- Mo [Im$\bar{3}$m], pair of substitutional copper atoms on the Mo sublattice, 108-site supercell, r = 2.66 Å, lattice-site spacing 2.73 Å, no neighbours of the host in common: r²SCAN relaxation volume difference ΔΩ$_{rel}$ (pair minus sum of isolated defects) -0.1 Å³, largest displacement among the host lattice atoms 0.05 Å, q$_{Bader}$(Cu) -0.37 e, nearest Cu–Mo separation 2.72 Å, displacement of Cu from the ideal lattice site 0.04 Å
- Ru [P63/mmc], Cu-C pair (Cu on Ru's site and interstitial C), 96-site supercell, 1.96 Å apart, sharing 4 host neighbours, C beside 5 Ru: r²SCAN relaxation volume difference ΔΩ$_{rel}$ (pair minus sum of isolated defects) -0.6 Å³, largest displacement among the host lattice atoms 0.10 Å, q$_{Bader}$(Cu) 0.20 e, nearest Cu–Ru separation 2.56 Å, displacement of Cu from the ideal lattice site 0.14 Å, q$_{Bader}$(C) -0.84 e